Q: What does DFT-PBE give for La₂AlLuO₆ in Pm?
A: The conduction-band effective mass is 0.51 m₀.

Task: estimate the DFT-r2SCAN result for SnHfSi₂O₈ in Imm2 (+1.6% biaxial strain parallel to (001)).
Answer: conduction-band effective mass 0.35 m₀

Task: estimate the GLLB-SC result for Mg₅Ge₃O₈ in Cm (at p = 1 GPa).
Answer: conduction-band effective mass 0.65 m₀

Task: estimate the DFT-r2SCAN result for SnSi4C5 in I-4 (remark: doubtful).
Answer: conduction-band effective mass 0.31 m₀